ordered ZnTe0.5S0.5 (No. 8) / r²SCAN / heat of formation -0.7 eV atom⁻¹
Zr5AlSn3 (P63/mcm) / r²SCAN / heat of formation -0.7 eV atom⁻¹
ReO3-type scandium fluoride / r²SCAN / heat of formation -4.3 eV atom⁻¹ [experiment: formation enthalpy -396 kcal/mol (298 K)]
TiV3O9 (Cc) / r2SCAN+U / heat of formation -2.5 eV atom⁻¹